DFT results

| crystal | theory | remark | E_m(Pd_Rh–V_Rh) [eV] |
|---|---|---|---|
| Pd diffusion in bulk fcc Rh | r2SCAN | this method missed its lab check | 1.86 |